With PBEsol, we obtain for Sb-site Si in As1 Ga4 P2 Sb1 (R3m, rhombohedral) (1 in every 4 substituted) (remark: doubtful: the moment doesn't fit the electron count, so bands are partly filled on this k-mesh) a net spin moment of the cell of 0.536 μB and a largest spin moment on one atom of 0.086 μB.
Calculations on a neutral Zn vacancy in zinc-blende ZnS (F-43m) (32-atom cell) with r2SCAN (remark: doubtful: the moment doesn't fit the electron count, so bands are partly filled on this k-mesh) yield a net spin moment of the cell of 0.883 μB and a largest spin moment on one atom of 0.088 μB.
Calculations on As substituting for Se in Mg6S5Se (P3m1) (1 in 4) with PBE (remark: doubtful: the moment doesn't fit the electron count, so bands are partly filled on this k-mesh) yield a net spin moment of the cell of 0.778 μB and a largest spin moment on one atom of 0.440 μB.
Calculations on a neutral Co antisite on the Ti site in titanium cobalt antimonide (R3m, rhombohedral) ((111) biaxial strain ε = -2% (indexed on the ordered crystal's axes), 24 atoms per cell) with r2SCAN (remark: doubtful) yield a net spin moment of the cell of 5 μB.
Calculations on Te-site Bi (next to 4 Cd) in Cd2 Hg1 Te3 (I-4m2, tetragonal) (1 in every 15 substituted) with revPBE (remark: doubtful) yield a net spin moment of the cell of 0.230 μB and a largest spin moment on one atom of 0.032 μB.
With PBEsol, we obtain for Ge substituting for Sb (next to 1 Ga and 3 In) in In2Ga3As3Sb2 (P1) (1 in 6) (remark: doubtful) a net spin moment of the cell of 0.314 μB and a largest spin moment on one atom of 0.035 μB.
Calculations on Al2 B12 C1 N13 (P1, triclinic) (distant dopant pair) with rVV10 yield a net spin moment of the cell of 2 μB and a largest spin moment on one atom of 0.245 μB.
With PBE+D3(BJ), we obtain for Sn-site Nb (site 1 of 4) in S5 Se3 Sn4 (Pm, monoclinic) (x_Nb = 12.5%) (remark: doubtful: the moment doesn't fit the electron count, so bands are partly filled on this k-mesh) a net spin moment of the cell of 0.556 μB and a largest spin moment on one atom of 0.163 μB.
Calculations on In-site Co (next to 1 Al and 3 Te) in Al1 In1 Se1 Te1 (P3m1, trigonal) (1 in every 8 substituted) with rev-vdW-DF2 (remark: doubtful) yield a net spin moment of the cell of 0.223 μB and a largest spin moment on one atom of 0.253 μB.
With LDA, we obtain for O-site N in α-quartz silicon dioxide (x_N = 16.7%) a net spin moment of the cell of 1 μB and a largest spin moment on one atom of 0.866 μB.
With PBE, we obtain for Al-site Cd in Al1 La1 O6 Sc2 (R3, rhombohedral) (1 in every 4 substituted) a net spin moment of the cell of 1 μB and a largest spin moment on one atom of 0.132 μB.
With PBEsol, we obtain for Hf-site Nb in monoclinic hafnium dioxide (P2₁/c, monoclinic) (x_Nb = 25%) a net spin moment of the cell of 1 μB and a largest spin moment on one atom of 0.656 μB.
With PBE, we obtain for a neutral vacant Fe site in F4 Fe1 Mg1 (Cmmm, orthorhombic) (24-atom simulation cell) a net spin moment of the cell of 14 μB and a largest spin moment on one atom of 4.093 μB.
Calculations on a neutral vacant In site in indium(III) arsenide (P3m1, trigonal) (36-atom simulation cell, +2% equibiaxial strain parallel to (0001)) with rVV10 (remark: doubtful) yield a net spin moment of the cell of 0.048 μB and a largest spin moment on one atom of 0.005 μB.
Calculations on a neutral vacant C site in tetragonal strontium dicarbide (48-atom simulation cell) with r2SCAN (remark: doubtful) yield a net spin moment of the cell of 2.054 μB and a largest spin moment on one atom of 1.646 μB.
With r2SCAN, we obtain for a neutral vacant Au site in Au1 Mn1 Sn1 (F-43m, cubic) (24-atom simulation cell) (remark: doubtful) a net spin moment of the cell of 33.53 μB.
With r2SCAN, we obtain for N-site Ge (next to 4 In) in Al1 In2 N3 (P3m1, trigonal) (x_Ge = 16.7%) (remark: doubtful) a net spin moment of the cell of 0.210 μB and a largest spin moment on one atom of 0.043 μB.
Calculations on Ge substituting for Al (site 2 of 3) in GaAlAs2 (P3m1) (8.33% Ge) with HSEsol (remark: doubtful) yield a net spin moment of the cell of 0.495 μB and a largest spin moment on one atom of 0.077 μB.
With PBEsol, we obtain for Mg-site Bi in akimotoite (magnesium metasilicate) (1 in every 8 substituted) a net spin moment of the cell of 0.999 μB.
With r2SCAN, we obtain for F-site O (2-fold site) in F6 K1 Mg2 Na1 (P4/mmm, tetragonal) (x_O = 16.7%) a net spin moment of the cell of 1 μB and a largest spin moment on one atom of 0.835 μB.
Calculations on a neutral vacant N site (site 1 of 4) in Ge1 N4 Si2 (P2₁/m, monoclinic) (28-atom simulation cell) with HSE06 (remark: doubtful) yield a net spin moment of the cell of 0.000 μB and a largest spin moment on one atom of 0.000 μB.
With r2SCAN, we obtain for a neutral Ti interstitial in Hf3TiS8 (P2/m) (24-atom cell) (remark: doubtful: the moment doesn't fit the electron count, so bands are partly filled on this k-mesh) a net spin moment of the cell of 0.800 μB and a largest spin moment on one atom of 0.357 μB.
Calculations on a neutral vacant P site (site 3 of 5) in As1 Ga6 P5 (P3m1, trigonal) (36-atom simulation cell) with LDA (remark: doubtful) yield a net spin moment of the cell of 0.434 μB and a largest spin moment on one atom of 0.086 μB.
Calculations on Si-site Sb in willemite-II trisilicon tetranitride (x_Sb = 16.7%) with rSCAN (remark: doubtful: the moment doesn't fit the electron count, so bands are partly filled on this k-mesh) yield a net spin moment of the cell of 0.591 μB and a largest spin moment on one atom of 0.108 μB.
With PBEsol, we obtain for Al-site Si (site 1 of 4) in Al4 As3 P1 (R3m, rhombohedral) (in-plane biaxial strain of +3%, (0001) orientation (pseudocubic {111}), 1-in-16 substitution) (remark: doubtful: the moment doesn't fit the electron count, so bands are partly filled on this k-mesh) a net spin moment of the cell of 0.629 μB and a largest spin moment on one atom of 0.058 μB.
With r2SCAN+D3(BJ), we obtain for Mo-site Sn (next to 3 S and 3 Se) in Mo2 S1 Se3 (P-3m1, trigonal) (1 in every 12 substituted) (remark: doubtful: the moment doesn't fit the electron count, so bands are partly filled on this k-mesh) a net spin moment of the cell of 0.981 μB and a largest spin moment on one atom of 0.337 μB.
Calculations on a neutral vacant Ga site (4-fold site) in C1 Ga2 S1 (R3m, rhombohedral) (28-atom simulation cell) with PBEsol (remark: doubtful: the moment doesn't fit the electron count, so bands are partly filled on this k-mesh) yield a net spin moment of the cell of 0.777 μB and a largest spin moment on one atom of 0.335 μB.
Calculations on Ge-site Al (site 5 of 5) in Ge5 Si7 (P3m1, trigonal) (x_Al = 5%) with PBE0 (remark: doubtful) yield a net spin moment of the cell of 0.000 μB and a largest spin moment on one atom of 0.000 μB.
With PBEsol, we obtain for Be-site Li (site 1 of 2) in Be3 O4 Zn1 (I-42m, tetragonal) (1-in-15 doping, with +0.5% equibiaxial strain parallel to (001)) a net spin moment of the cell of 0.999 μB and a largest spin moment on one atom of 0.117 μB.
Calculations on Si-site Sb (site 2 of 2) in Hf1 O8 Si2 Zr1 (I-4m2, tetragonal) (1 in every 6 substituted) with AM05 yield a net spin moment of the cell of 1 μB and a largest spin moment on one atom of 0.336 μB.
With HSE06+D4, we obtain for a neutral In interstitial in Al1 In1 N2 (Cm, monoclinic) (36-atom simulation cell) (remark: doubtful) a net spin moment of the cell of 0.500 μB and a largest spin moment on one atom of 0.042 μB.
With revPBE, we obtain for W-site Ta in tungstic oxide (P-42₁m, tetragonal) (x_Ta = 25%) (remark: doubtful: the moment doesn't fit the electron count, so bands are partly filled on this k-mesh) a net spin moment of the cell of 0.537 μB and a largest spin moment on one atom of 0.092 μB.